Simulation summary

| Crystal | System | Method | Remark | Total energy minus that of the AbBcA BaCcB-stacked structure [meV per unit cell] | Distance from the top atomic plane of the lower layer to the bottom atomic plane of the upper layer [Å] |
|---|---|---|---|---|---|
| a bilayer of α-In2Se3-type In2S3 (fourfold side up) on α-In2Se3-type In2S3 (fourfold side down) midway between AbBcA BaCcB and AbBcA CbAaC stacking | at -2% biaxial strain, sites lettered from the bottom, anions in capitals | r²SCAN+rVV10 | not checked against measurements; a layer's own planes slip at some shifts, so it may keep its form only by symmetry | 18.19 | 3.152 |